DFT (LDA) predicts that Hg3Cd3S3TeSe2 [P31m, no. 157] (remark: doubtful: it includes the strain energy of another functional's geometry) has an energy of mixing from CdHgSSe and CdHgSTe in the P3m1 structure of -1.695 meV/atom.